Computed values

Crystal & Case & Functional & Remark & Arrhenius activation energy of the reaction from the adsorbed state (250 °C) [eV] & Log10 of the rate constant of the reaction from the adsorbed state in s⁻¹ (250 °C) & Log10 of the reverse rate constant in s⁻¹ (250 °C) & Log10 of the reaction probability per collision (250 °C) \\
\hline
amorphous SiO2 with 4.1 OH per nm² & reaction O-H* + APTES → O-Si(OEt)2(C3H8N)* + EtOH (APTES = (3-aminopropyl)triethoxysilane), 1.45 nm² cell, gas at 10 Pa & transition-state theory on rev-vdW-DF2//r2SCAN+rVV10 & this method missed its lab check on sticking probabilities; a lower path may exist; one patch of a glass that a learned potential made; the slab has a lower form; with estimated vibrations & 1.15 & 1.8 & 7.0 & -4.7 \\